With a mean-field microkinetic model on RPBE//rev-vdW-DF2 (worse than guessing on published processes), we obtain for thermal atomic layer deposition of Ni2Al3 on the aluminum-terminated (10-11) surface of Ni2Al3 from Ni(1,4-diisopropyl-1,4-diazabutadiene)2 followed by Al(CH3)3 (doses: 10 Pa for 2 s then 100 Pa for 10 s, with 5 s purges, iPr-dad: 1,4-diisopropyl-1,4-diazabutadiene) (remark: this model missed its lab check; the precursor already loosens a ligand as it lands; the model has no sink for the precursor's carbon, so any that stays limits growth; saturation is unsure, as dense layers rebuild the surface; no growth of Ni2Al3, with solid C favoured; that may be false, as this functional puts deposition too far uphill) a net per-cycle Al growth at 200 °C of 0.00 atoms/nm² and a net per-cycle Ni growth at 200 °C of 0.00 atoms/nm².